Simulation summary

With r2SCAN, we obtain for CaLa3Ni4O12 (space group Im-3, #204) a net spin moment of 0.15 μB per atom.
Calculations on Ca2Ge2F (space group C2/m, #12) with r2SCAN yield a net spin moment of 0.00 μB per atom.
With HSEsol, we obtain for Mg4CdS5 (space group C2/m, #12) a net spin moment of 0.00 μB per atom.
Calculations on BaHo2PdO5 (space group P4/mbm, #127) with r2SCANh (remark: 4f moments left out) yield a net spin moment of 0.00 μB per atom.
With r2SCAN, we obtain for Rb2KGdCl6 (space group Fm-3m, #225) a net spin moment of 0.70 μB per atom.
With r2SCAN+U, we obtain for MnFe2O4 (space group Imma) a net spin moment of 0.71 μB per atom. When MnFe2O4 (spinel, Fd-3m) is measured, the saturation moment per atom is 0.657 μB (0 K).
Calculations on Cu2PdBr6 (space group P-3, #147) with r2SCAN yield a net spin moment of 0.00 μB per atom.
With HSE06, we obtain for KMgBr3 (space group Pm-3m, #221) a net spin moment of 0.00 μB per atom.
Calculations on GdIr2Ge2 (space group P4/nmm) with r2SCAN yield a net spin moment of 0.00 μB per atom.
Calculations on GeTe (space group P63mc, #186) with r2SCAN+D4 yield a net spin moment of 0.00 μB per atom.
Calculations on Ba3CoFeO7 (space group I4mm) with r2SCAN (remark: the magnetic order is undecided) yield a net spin moment of 0.58 μB per atom.
Calculations on Cs2Ti2As2O (space group C2/m, #12) with r2SCAN (remark: the magnetic order is undecided) yield a net spin moment of 0.00 μB per atom.
With r2SCAN, we obtain for W2NiP3 (space group C2/m) a net spin moment of 0.00 μB per atom.
With r2SCAN+rVV10, we obtain for Rb2AgBSe4 (space group Cm) a net spin moment of 0.00 μB per atom.
Calculations on Na2PbO3 (space group Immm, #71) with r2SCAN yield a net spin moment of 0.00 μB per atom.
With r2SCAN+rVV10, we obtain for EuBi2O4Cl (space group P4/mmm, #123) a net spin moment of 0.00 μB per atom.